Simulation summary

PBE+D4 gives Li2Ag3Au3 (P-6m2) a density of states within about 0.4 eV of the Fermi level of 0.266 states/eV per atom.
r²SCAN predicts that the (100) surface of Cd3SeS2 (Imm2) (4.2 Å film) has a surface energy of 0.36 J/m2.
GGA-PBE predicts that Bi_Te (10-fold site) in K5Te3 (P-1) (on 1 of 12 sublattice sites) (remark: doubtful: the moment doesn't fit the electron count, so bands are partly filled on this k-mesh) has a net spin moment of the cell of 2 μB and a largest spin moment on one atom of 0.889 μB.
r2SCAN+rVV10 predicts that TaW2CN2 (010) (Amm2) (film thickness 8.8 Å) has a work function of 4.84 eV.
GGA-PBEsol predicts that Nb6O3Si2C (C2) has a formation energy of -0.92 eV/atom.
GGA-PBEsol gives Ba2TeSe (P4/mmm) a highest zone-centre vibration of the computed cell of 123.5 cm⁻¹ and an energy of mixing from BaTe and BaSe in the Fm-3m structure of 34.63 meV/atom.
GGA-PBE gives Ti_Mn in MnNbO4 (Cmmm) (on 1 of 4 sublattice sites) (remark: not the ground state) a lattice constant a of 6.575 Å, a lattice constant b of 6.896 Å, a lattice constant c of 3.033 Å, a mean distance from the doped site to its 4 nearest neighbours of 1.955 Å and a change in volume per atom of -1.541 %.
GGA-PBEsol predicts that FeNiB2 (010) (P2_1/m) (film thickness 4.5 Å) (remark: doubtful) has a surface energy of 3.33 J/m2.